crystal & symmetry & theory & remark & net magnetic moment μ [μ_B/atom] \\
\hline
ordered Hf$_{0.5}$Ti$_{0.5}$Pb & I4/mmm & r2SCAN & the magnetic order is undecided & 0.06 \\